First-principles data

When AlCoPtTi [Pmmm] is calculated with GGA-PBE, the N(E) within ~0.4 eV of E_F is 0.790 states/eV per atom, the spin polarization ratio near the Fermi energy is 20.22 %, the largest on-site spin moment is 0.907 Bohr magnetons, the VRH shear modulus G is 50.65 GPa, the Hill-averaged Young's modulus is 137.8 GPa and the VRH Poisson's ratio is 0.360.
We ran TPSS on a Cl-on-O substitution in sinoite (N2OSi2) (1/6 substitution) (remark: doubtful: it includes the strain energy of another functional's geometry) and found that its substitutional energy is 6.69 eV.
We ran HSE06@PBE on a neutral Hf vacancy in GeHfO4 [I4_1/a] (supercell of 24 atoms) and found that its calculated largest energy gap near the Fermi level is 5.776 eV and its calculated energy separation between the highest filled and lowest empty states is 5.776 eV.
We ran GGA-PBEsol on Al2B3N5 [Imm2] and found that its cell volume per atom is 7.6 Å³/atom.
When a (11-20)-oriented Al2GaNP2 surface [P3m1] (3.6 Å thick film) is calculated with HSE03, the calculated electronic band gap is 2.43 eV.
When a neutral Ru-on-Sb antisite in marcasite-type RuSb2 [Pnnm] (under +0.8% of biaxial strain in the (001) plane, 24-atom cell, Ru-rich) is calculated with PET-OMat-S (machine-learned potential), the defect formation enthalpy ΔH_f is 2.71 eV.
We ran HSE06+D3(BJ)-ATM on a sheet of ReS4W (remark: doubtful: this k-mesh is coarse for a metal) and found that its E_vac − E_F is 4.47 eV.
In the lab, bulk Al3Ni (Pnma) shows a band gap of 0 eV (metallic, no gap). When a (11-20)-oriented Al3Ni surface [R-3m] (5.7 Å thick film) is calculated with r2SCAN+rVV10, the calculated electronic band gap is 0.00 eV.
When a (010)-oriented Cl2Sr surface [Pnnm] (10.0 Å thick film) is calculated with GGA-PBE (remark: doubtful: it includes the strain energy of another functional's geometry), the surface formation energy is 0.23 J/m².
We ran MACE-MPA-0 (machine-learned potential) on a (11-20)-oriented 2H-AlCuO2 surface (7.2 Å thick film) and found that its surface formation energy is 1.29 J/m².
We ran HSE06@PBE on a (0001)-oriented As3NSi3 surface [P6_3/m] (7.7 Å thick film) and found that its calculated electronic band gap is 1.12 eV.
We ran r²SCAN on a (110)-oriented zircon-type BO4Ta surface (13.2 Å thick film) and found that its IP is 8.36 eV.
We ran GGA-PBEsol on a Bi-on-Sn substitution in a sheet of PS3Sn (1/6 substitution) and found that its E_vac − E_F is 4.50 eV.
We ran PBE+D3 on neutral As on the P site in AsMg3P [Pmm2] (relative to the pure elements, supercell of 30 atoms) (remark: doubtful: it includes the strain energy of another functional's geometry) and found that its defect formation enthalpy ΔH_f is 0.09 eV.
We ran GGA-PBE on a (11-20)-oriented hcp Ir surface [P6_3/mmc] (8.3 Å thick film) and found that its surface formation energy is 2.70 J/m².
When a (110)-oriented FeMnNi2 surface [Pmmm] (4.2 Å thick film) is calculated with GGA-PBE, the surface formation energy is 1.81 J/m².
We ran GGA-PBE on the (11-20) surface of Ag2LiCl2Br [P3m1] (3.8 Å film) and found that its electron affinity is 3.45 eV.
We ran PET-MAD-S 1.6+D3(BJ) (machine-learned potential) on a Si-on-P substitution in GaP [R-3m] (+0.75% biaxial strain in the (0001) plane, 1/14 doping) and found that its substitutional energy is 0.81 eV.
When a P-on-Si substitution (site 3 of 9) in C2GeSi9 [Pm] (1/18 substitution) is calculated with GGA-PBEsol, the substitutional energy is 0.85 eV.
When a (11-20)-oriented AlAs5Ga4 surface [Cm] (8.1 Å thick film) is calculated with LDA (remark: doubtful: it includes the strain energy of another functional's geometry), the surface formation energy is 0.81 J/m².
We ran GGA-PBEsol on a (010)-oriented CdO3Zn2 surface [Imm2] (5.0 Å thick film) and found that its mean nearest-neighbour (NN) spacing is 1.924 Å, its extent of the slab's atomic coordinates along the surface normal is 3.609 Å and its smallest interatomic separation is 1.855 Å.
When neutral Ge on the Sn site (site 1 of 4) in Ge7SiSn4 [P3m1] (supercell of 36 atoms) is calculated with r2SCAN0 (remark: doubtful), the calculated largest energy gap near the Fermi level is 0.217 eV and the calculated energy separation between the highest filled and lowest empty states is 0.217 eV.
We ran LDA on a neutral native N interstitial in CN2Ta6 [P312] (relative to the pure elements, supercell of 27 atoms) and found that its defect formation enthalpy ΔH_f is -1.08 eV.
As measured, BaO3Ti (Pm-3m) has a = 3.98 Å (E2_1 (perovskite type), listed as cubic, diffraction) and a density of 6.02 g/cm³ (cubic). We ran GGA-PBE on cubic BaO3Ti and found that its cell length a is 4.021 Å, its mass per unit volume is 5.954 g/cc, its mean nearest-neighbour (NN) spacing is 2.177 Å and its mean separation ⟨d⟩ between titanium and its 6 closest neighbors is 2.011 Å.
Measurements on CdTe (F-43m) find an electron affinity of 4.28 eV (p-type). When a (110)-oriented CdTe surface (9.2 Å thick film) is calculated with GGA-PBEsol, the electron affinity is 3.83 eV.
When CGeO2Pt2 [Pc] is calculated with GGA-PBEsol, the elastic-constant Debye temperature T_D is 291.0 K.
When a neutral O vacancy (site 1 of 2) in Sc2InAlO6 [R3] (40-atom cell, from the pure elements) is calculated with GGA-PBE, the defect formation enthalpy ΔH_f is 4.49 eV.
We ran GGA-PBE on a (001)-oriented Ag2Al2Cu surface [Immm] (6.8 Å thick film) and found that its mean nearest-neighbour (NN) spacing is 2.665 Å, its extent of the slab's atomic coordinates along the surface normal is 5.250 Å and its smallest interatomic separation is 2.625 Å.
We ran GGA-PBEsol on AsIn8P3Sb4 [P3m1] and found that its cell volume per atom is 30.2 Å³/atom.
We ran PBE+D3(BJ) on MgSnBi2 [R3m] and found that its N(E) within ~0.4 eV of E_F is 0.239 states/eV per atom.
When a (001)-oriented tetragonal Si2W surface [I4/mmm] (7.9 Å thick film) is calculated with GGA-PBE, the mean nearest-neighbour (NN) spacing is 2.564 Å, the extent of the slab's atomic coordinates along the surface normal is 6.404 Å and the smallest interatomic separation is 2.563 Å.
When CdZnO2 [P3m1] is calculated with GGA-PBE, the cell volume per atom is 14.6 Å³/atom.